Calculated properties

DFT-r2SCAN predicts that PbCdSn3Te5 in Cm (remark: doubtful: the cell and its end members may not have kept one structure) has an E_mix (ref. PbSn4Te5 and PbCd4Te5, both I4/m) of 3.473 meV per atom.